Simulation summary

| compound | symmetry | case | functional | remark | result |
|---|---|---|---|---|---|
| Rh₃ScY₂(010) slab | Cmmm | d_slab = 14.1 Å | HSE06 | - | calculated VBM–CBM gap 0.00 eV |
| BiCuCa | P31m | V_{Ca}[0] center, supercell size: 27 atoms | r2SCAN | doubtful: the result may have an error that comes from the set-up or the analysis | avg. 1NN radial relaxation around the defect (+ outward, − inward) -0.029 Å |